DFT results

Al4Ga3P2As5 in R3m, No. 160, As(Ga)[0] defect (site 3 of 3), 56-atom simulation cell by r²SCAN → avg. 1NN radial relaxation around the defect (+ outward, − inward) 0.140 angstrom, largest host-atom relaxation distance 0.196 angstrom
Lu4Sr3O9 in R3, No. 146, Lu(Sr)[0] defect (site 1 of 3), 32-atom simulation cell by r²SCAN → avg. 1NN radial relaxation around the defect (+ outward, − inward) -0.242 angstrom, largest host-atom relaxation distance 0.432 angstrom
PdLi2Br6 in P-31m, No. 162, Li(Br)[0] defect, 27-atom simulation cell by r2SCAN+D3(BJ) → avg. 1NN radial relaxation around the defect (+ outward, − inward) 0.011 angstrom, largest host-atom relaxation distance 0.563 angstrom
GeSi6 in R-3m, No. 166, V(Si)[0] defect (site 3 of 6), 42-atom simulation cell by r²SCAN (remark: doubtful: a label or description may not fit the structure that was computed) → avg. 1NN radial relaxation around the defect (+ outward, − inward) -0.570 angstrom, largest host-atom relaxation distance 1.956 angstrom
TiNi3Si4 in Pm, neutral Ti vacancy, 32-atom cell by r²SCAN → avg. 1NN radial relaxation around the defect (+ outward, − inward) -0.066 angstrom, largest host-atom relaxation distance 0.318 angstrom
SnPb2S2Te in P3m1, No. 156, Te(Pb)[0] defect (site 2 of 4), 36-atom simulation cell by HSE → avg. 1NN radial relaxation around the defect (+ outward, − inward) -0.007 angstrom, largest host-atom relaxation distance 0.516 angstrom
BaMg6Ga4 in P-6m2, neutral Ga vacancy (8-fold site), 33-atom cell by r²SCAN → avg. 1NN radial relaxation around the defect (+ outward, − inward) -0.023 angstrom, largest host-atom relaxation distance 0.100 angstrom
α-gallium(III) fluoride, V(F)[0] defect, 32-atom simulation cell by r²SCAN → avg. 1NN radial relaxation around the defect (+ outward, − inward) -0.038 angstrom, largest host-atom relaxation distance 0.054 angstrom
Y2Pd4CuGa3 in P-4m2, neutral Cu-on-Ga antisite (5-fold site), 40-atom cell by r²SCAN → avg. 1NN radial relaxation around the defect (+ outward, − inward) 0.012 angstrom, largest host-atom relaxation distance 0.196 angstrom
TaZrSeTe3 in P3m1, No. 156, Te(Se)[0] defect, 24-atom simulation cell by r2SCAN+D3(BJ) → avg. 1NN radial relaxation around the defect (+ outward, − inward) 0.060 angstrom, largest host-atom relaxation distance 0.065 angstrom
Pd2PtZr in P4/mmm, No. 123, Pd(Zr)[0] defect, 32-atom simulation cell by r²SCAN → avg. 1NN radial relaxation around the defect (+ outward, − inward) 0.006 angstrom, largest host-atom relaxation distance 0.021 angstrom
CoMn2Si in I4/mmm, No. 139, V(Co)[0] defect, 32-atom simulation cell by r²SCAN → avg. 1NN radial relaxation around the defect (+ outward, − inward) -0.131 angstrom, largest host-atom relaxation distance 0.198 angstrom